DFT results

## SrAgVO4 (strontium silver vanadium oxide) [P21/m, monoclinic], Zn-on-Ag substitution, 1-in-4 replacement
r2SCAN meta-GGA results
remark: doubtful: it relaxed to a cell whose proportions differ from the given one's by over 8%
total spin magnetic moment of the cell: 1 μ_B
largest atomic spin magnetic moment: 0.627 μ_B

## Hg4Zn2Se3Te3 [Pm], As substituting for Te (next to 4 Hg), 1 in 6
mBEEF results
remark: doubtful: the moment doesn't fit the electron count, so bands are partly filled on this k-mesh
total spin magnetic moment of the cell: 0.629 μ_B
largest atomic spin magnetic moment: 0.105 μ_B

## Mg3WN4 (magnesium tungsten nitride) [Pmn21, orthorhombic], vanadium-on-W substitution, 1-in-4 replacement
AK13 results
total spin magnetic moment of the cell: 1 μ_B
largest atomic spin magnetic moment: 0.258 μ_B

## La2FeAlO6 [I4/m], neutral La vacancy, 40-atom cell
r2SCAN meta-GGA results
remark: not the ground state
total spin magnetic moment of the cell: 17 μ_B
largest atomic spin magnetic moment: 3.516 μ_B

## cesium diuranate [C2/m, monoclinic], Ba-on-Cs substitution, 25% Ba-doped
r2SCAN meta-GGA results
total spin magnetic moment of the cell: 1 μ_B
largest atomic spin magnetic moment: 0.388 μ_B

## BaCuBiTe3 (barium copper bismuth telluride) [P-1, triclinic], neutral Bi vacancy, supercell size: 36 atoms
DFT (PBEsol) results
remark: doubtful
total spin magnetic moment of the cell: 0.195 μ_B
largest atomic spin magnetic moment: 0.022 μ_B

## delafossite AgInO2 [R-3m], Fe substituting for In, 14.3% Fe
PBEsol+SOC results
total spin magnetic moment of the cell: 1.076 μ_B
largest atomic spin magnetic moment: 1.076 μ_B
largest single-atom μ_orb (magnitude): 0.466 μ_B

## uranyl fluoride, Se-on-F substitution in a sheet, 1-in-14 replacement
DFT (PBEsol) results
total spin magnetic moment of the cell: 1 μ_B
largest atomic spin magnetic moment: 0.571 μ_B

## Cs2Mn3Se4 (cesium manganese selenide) [Ibam, orthorhombic], neutral native Mn interstitial, supercell size: 36 atoms
r2SCAN+rVV10 results
remark: not the ground state
total spin magnetic moment of the cell: 63 μ_B
largest atomic spin magnetic moment: 4.497 μ_B

## NaTl3Br4 (sodium thallium bromide) [Cmmm, orthorhombic], Te-on-Br substitution (next to 2 Na and 4 Tl), 25% Te-doped
TASK results
remark: doubtful
total spin magnetic moment of the cell: 0.334 μ_B
largest atomic spin magnetic moment: 0.140 μ_B

## K8Au2TeCl5 [Cmmm], far pair
DFT-LDA results
total spin magnetic moment of the cell: 2 μ_B
largest atomic spin magnetic moment: 0.785 μ_B

## Sr2As [I4/mmm], neutral As interstitial, 30-atom cell
DFT (PBEsol) results
remark: doubtful
total spin magnetic moment of the cell: 0.997 μ_B

## YScN2 (yttrium scandium nitride) [R3m, rhombohedral], neutral native N interstitial, supercell size: 48 atoms
DFT-LDA results
total spin magnetic moment of the cell: 0.972 μ_B
largest atomic spin magnetic moment: 0.272 μ_B

## Ag2ZnSiO4 [Pc, monoclinic], Ni-on-Si substitution, 1-in-4 replacement
r2SCAN+rVV10 results
total spin magnetic moment of the cell: 4 μ_B
largest atomic spin magnetic moment: 1.959 μ_B

## magnesium boron nitride [P63/mmc, hexagonal], Se-on-B substitution, 1-in-8 replacement
DFT-LDA results
total spin magnetic moment of the cell: 1 μ_B
largest atomic spin magnetic moment: 0.396 μ_B

## BaO6Br2 [C2/c, monoclinic], neutral Ba vacancy, supercell size: 36 atoms
mTASK results
total spin magnetic moment of the cell: 2 μ_B
largest atomic spin magnetic moment: 0.155 μ_B

## stannite Cu2HgSiTe4, Ir-on-Cu substitution, 1-in-8 replacement
HSE06 hybrid DFT results
remark: doubtful
total spin magnetic moment of the cell: 0.251 μ_B
largest atomic spin magnetic moment: 0.169 μ_B

## CuZn2AlTe4 (copper zinc aluminum telluride) [I-42m, tetragonal], Pb-on-Al substitution, 1-in-5 replacement
SOGGA results
remark: doubtful: the k-mesh, or the interpolation on it, may be too coarse
total spin magnetic moment of the cell: 0.242 μ_B
largest atomic spin magnetic moment: 0.022 μ_B

## tetragonal WO3 [P4/ncc], Zn substituting for W, 1 in 8
MGGAC results
remark: doubtful: the moment doesn't fit the electron count, so bands are partly filled on this k-mesh
total spin magnetic moment of the cell: 3.639 μ_B
largest atomic spin magnetic moment: 0.996 μ_B

## 2H-silicon carbide [P63mc, hexagonal], vanadium-on-Si substitution, 1-in-18 replacement
MN15-L results
total spin magnetic moment of the cell: 1 μ_B
largest atomic spin magnetic moment: 1.100 μ_B

## magnesium orthosilicate [P-3m1, trigonal], Zn-on-Si substitution, 1-in-6 replacement
r2SCAN meta-GGA results
total spin magnetic moment of the cell: 2 μ_B
largest atomic spin magnetic moment: 0.483 μ_B

## BaMgPF [P4/nmm], neutral P vacancy, 64-atom cell
WC results
remark: doubtful
total spin magnetic moment of the cell: 0.500 μ_B
largest atomic spin magnetic moment: 0.010 μ_B

## KHO [P21/c, monoclinic], neutral Cu in an interstitial position, supercell size: 24 atoms
WC results
total spin magnetic moment of the cell: 0.958 μ_B
largest atomic spin magnetic moment: 0.353 μ_B

## InGa3P2As2 [R3m], neutral Ga-on-P antisite (site 3 of 4), 48-atom cell
DFT (PBEsol) results
remark: doubtful: it relaxed to a cell whose proportions differ from the given one's by over 8%
total spin magnetic moment of the cell: 0.527 μ_B
largest atomic spin magnetic moment: 0.056 μ_B

## Al7P2As5 [Cm, monoclinic], neutral As vacancy (site 4 of 5), supercell size: 42 atoms
optPBE-vdW results
total spin magnetic moment of the cell: 0.999 μ_B
largest atomic spin magnetic moment: 0.055 μ_B

## Li5ReN4 [Pmmn], Mo substituting for Re, 1 in 4
SCAN results
total spin magnetic moment of the cell: 1 μ_B
largest atomic spin magnetic moment: 0.174 μ_B

## Nb-Fe-Co compound Nb2Fe3Co [R-3m, rhombohedral], Ni-on-Fe substitution, 1-in-12 replacement
HSE06 hybrid DFT results
remark: doubtful
total spin magnetic moment of the cell: 43.22 μ_B

## LiNbO3-type ZnTiO3 [R3c], Cr substituting for Ti, 1 in 8
DFT (PBEsol) results
total spin magnetic moment of the cell: 2 μ_B
largest atomic spin magnetic moment: 1.681 μ_B

## Na2FeBr4 (sodium iron bromide) [Cmmm, orthorhombic], Cl-on-Br substitution (5-fold site), 6.25% Cl-doped
TASK results
total spin magnetic moment of the cell: 16 μ_B
largest atomic spin magnetic moment: 3.697 μ_B

## tetragonal zirconia, Mn-on-Zr substitution, 1-in-8 replacement
DFT (PBEsol) results
total spin magnetic moment of the cell: 3 μ_B
largest atomic spin magnetic moment: 2.551 μ_B

## Hf-Au-Al compound HfAuAl [F-43m, cubic], neutral Al-on-Au antisite, supercell size: 48 atoms
r2SCAN meta-GGA results
remark: doubtful: the moment doesn't fit the electron count, so bands are partly filled on this k-mesh
total spin magnetic moment of the cell: 1.249 μ_B
largest atomic spin magnetic moment: 0.080 μ_B

## α-germanium selenide [Pnma, orthorhombic], Co-on-Ge substitution, 1-in-16 replacement
r2SCAN+rVV10 results
total spin magnetic moment of the cell: 3 μ_B
largest atomic spin magnetic moment: 2.358 μ_B